| Formula | Symmetry | System | Functional | Mixing energy [meV/atom] | Interaction parameter [eV per shared site] | Net spin moment [μB/atom] | Density [g/cm³] | Volume above Vegard's law [%] |
|---|---|---|---|---|---|---|---|---|
| Zr5Ge0.75Sb2.25 | No. 193 | randomly mixed alloy | r2SCAN meta-GGA | 3.9 | 0.055 | 0.01 | 7.44 | 0.1 |